With rev-vdW-DF2//r2SCAN+rVV10, we obtain for the reaction Si-O-H* + LaCp3 → Si-O-La(C5H5)2* + CpH (next cycle's ligand exchange; following O-H* + SiCl4 → O-SiCl3* + HCl and then O-SiCl3* + H2O → O-SiCl2(OH)* + HCl and then O-SiCl2(OH)* + H2O → O-SiCl(OH)2* + HCl and then O-SiCl(OH)2* + H2O → O-Si(OH)3* + HCl; the grafted Si is bonded to one O of the surface) on α-cristobalite SiO2(101) surface with 4.9 single silanol groups/nm² (slab area 1.63 nm² per cell) (remark: not checked against measurements) an E_ads before reaction (negative = bound) of -1.29 eV, a reaction energy from separated reactants to separated products of -0.37 eV, a reaction energy from separated reactants to separated products at the most favorable site found of -0.86 eV, a reaction energy from isolated reactants to adsorbed products (before desorption) of -1.10 eV and a desorption energy E_des of the gaseous product of 0.72 eV.
With HSE06, we obtain for a complex of Si replacing Hf and Sr replacing Hf in ordered Hf0.5Zr0.5O2 in #7 (polar orthorhombic phase, Hf and Zr in alternate (001) planes, charge -1, spin 1/2, about C1 symmetry, nucleus: Zr with 7 O at 2.05 to 2.27 Å, 2.27 Å from the atom with the most spin) (remark: this charge is never the stable one; the isotropic part is numerically unsure by about 3 MHz; the isotropic part lacks core polarization) a ⁹¹Zr isotropic hyperfine coupling constant of 10.7 MHz.
With harmonic transition-state theory on rev-vdW-DF2, we obtain for the reaction Al(CH3)2Cl2* → Al(CH3)Cl2* + CH3* on Al-terminated Ni2Al3(10-11) (remark: this method missed its lab check on barriers) a log10 of the forward rate constant in s⁻¹ at 200 °C of 7.6, a log10 of the forward rate constant in s⁻¹ at 300 °C of 8.3, a log10 of the forward rate constant in s⁻¹ at 400 °C of 8.7 and a log10(k_rev/s⁻¹) at 300 °C, per site at unit coverages of 1.8.
Calculations on the band of the antisymmetric deformation of CH3 bonded to N (mixed with the antisymmetric deformation of CH3 bonded to C; scissor of CH2 bonded to C and N; 5 modes per cell) at the reacting site before the step N-Hf(NH2)(NEtMe)2* + NH3 → N-Hf(NH2)2(NEtMe)* + HNEtMe (earlier: Hf(NEtMe)4 binds at N-H and loses NEtMe as HNEtMe, then NH3 replaces the grafted group's NEtMe with NH2, releasing HNEtMe) on β-Si3N4(0001) with 6.0 NH2 and 6.0 NH per nm² (1.5 nm² cell) with PBEsol (remark: not checked against measurements; rough, from few k-points) yield an in-plane IR intensity per cell (x + y) of 21 km/mol.
With harmonic transition-state theory on rev-vdW-DF2, we obtain for the reaction Ni(tmeda)Cl2* → Ni(CH3N(CH2)CH2CH2N(CH3)CH3)Cl2* + H* on Ni/Si-terminated NiSi(111) precovered with 7.8 Ni per nm² (1.54 nm² cell, tmeda: tetramethylethylenediamine) (remark: this method missed its lab check on clean surfaces' barriers; may be too fast, as any rise to the separated fragments isn't counted) a reactive sticking coefficient at 300 °C (log10) of 0.0.
With PBEsol (partly with r2SCAN force constants) + T-matrix and Boltzmann transport, we obtain for Ge replacing Zn in cubic zinc selenide (electrically neutral, 1x10^20 defects/cc) (remark: the same calculation in r2SCAN missed its lab check; from a small supercell, whose images affect the defect strongly) an avg. phonon-defect scattering rate (ΔM only, f = 0.5 THz) of 0.00025 ns⁻¹, an avg. phonon-defect scattering rate (ΔM only, f = 1 THz) of 0.0063 ns⁻¹, an avg. phonon-defect scattering rate (ΔM only, f = 1.5 THz) of 0.091 ns⁻¹, an avg. phonon-defect scattering rate (ΔM only, f = 2 THz) of 0.56 ns⁻¹ and an avg. phonon-defect scattering rate (ΔM only, f = 3 THz) of 0.36 ns⁻¹.
Calculations on the reaction GeH4(g) → GeH3* + H* (dissociative adsorption; GeH3 goes to the In atom and H to the P atom) at the two atoms of one dimer (bare In and bare P) on clean mixed-dimer InP(001)-2×4 (slab area 2.77 nm² per cell) with HSE06-D3(BJ)//r2SCAN+rVV10 (remark: its k-points omit Γ, so the gap may be too wide) yield a theoretical thin-slab E_g including surface states prior to reaction of 1.69 eV, an E_HOMO (slab, vs. vacuum, before reaction) of -4.77 eV, an energy of the slab's lowest unoccupied state relative to the vacuum level before reaction of -3.08 eV, a theoretical electronic gap of the thin slab model with its surface states in the TS structure of 1.71 eV and a theoretical thin-slab band gap including surface states with the products adsorbed of 1.68 eV.
Calculations on an O atom (bonded to 3 Hf at 2.02 to 2.12 Å; 2.2 Å from the defect's centre; 3.8 Å into the monoclinic HfO2(010) from the electrode's outer plane) at an O vacancy (1.9 Å into the monoclinic HfO2(010) from the electrode's outer plane) in a stack of monoclinic HfO2(010) between W(110) electrodes with 5.6 more O per nm² with PBEsol ΔSCF on r2SCAN geometries (remark: atoms' shifts narrowly missed their lab check; one small model of the interface; the oxide's binding energies are probably too high) yield an O 1s BE (vs. E_F, calibrated to one measured line) of 530.83 eV.
With r²SCAN, we obtain for an O atom (bonded to 2 Ga and 1 Zn; 3.52 Å from the defect) at interstitial H (charge -1; as a hydroxyl; nearest metals Zn at 2.5 Å, Zn at 2.5 Å, Zn at 2.8 Å, Zn at 2.9 Å and Ga at 3.0 Å) in amorphous gallium zinc oxide with an atomic Ga:Zn ratio of 1:5 (remark: not checked against measurements; a learned potential made the glass; metals trap two of the electrons, and in HSE06 such forms are almost never as stable as charge +1; includes a lasting rearrangement of the glass; without the cell's charged background, about 0.2 eV higher per unit of positive charge; with the core hole its sign may differ) an initial-state O 1s core-level binding energy shift relative to the O average in the defect-free film of -0.12 eV and an initial-state oxygen 1s core-electron binding energy minus that of the same atom without the defect of 0.06 eV.
With r²SCAN, we obtain for a Ga atom (with a share of the trapped electrons; neighbours O at 1.90, 1.90, 2.08 and 2.12 Å; nearest metal Zn at 2.85 Å; 1.8 Å from the defect) at an O vacancy (charge 0; the missing O was bonded to 1 Ga and 3 Zn; nearest metals Zn at 1.6 Å, Zn at 1.7 Å, Ga at 1.8 Å, Zn at 2.3 Å and Zn at 3.5 Å) in amorphous gallium zinc oxide with an atomic Ga:Zn ratio of 1:2 (remark: not checked against measurements; a learned potential made the glass; with the core hole its sign may differ) an initial-state Ga 1s core-level binding energy shift relative to the Ga average in the defect-free film of 0.70 eV and an initial-state gallium 1s core-electron binding energy minus that of the same atom without the defect of 0.26 eV.
Calculations on the Pt adatom on single-layer 1T-ZrS2 with PBEsol (remark: the same calculation in r2SCAN+rVV10 missed its lab check on metal adatoms) yield an energy of adsorption from the free atom (negative for stable adsorption) of -5.702 eV.
With binary-encounter-Bethe (BEB) theory on G0W0 levels//ωB97X-D3(BJ), we obtain for gaseous RuFCl (name: chlorofluororuthenium) (remark: not checked against measurements) a total electron ionization cross section at 12 eV of 0.231 Å², a total electron ionization cross section at 15 eV of 1.37 Å², a total electron ionization cross section at 20 eV of 3.59 Å², a total electron ionization cross section at 30 eV of 6.56 Å², a total electron ionization cross section at 50 eV of 9.07 Å² and a total electron ionization cross section at 70 eV of 9.77 Å².